Computed values

Al(acac)(CH3) on the Mo(110) surface (acac: acetylacetonate) was studied in rev-vdW-DF2, where its d(Al_ads–Mo_surf), shortest equals 2.82 Å, its d(H_ads–Mo_surf), shortest equals 2.03 Å, its d(C_ads–Mo_surf), shortest equals 2.26 Å, its d(O_ads–Mo_surf), shortest equals 2.14 Å, its internal Al-C bond length of the adsorbate equals 1.96 Å and its maximum C-C bond length within the adsorbate equals 1.51 Å.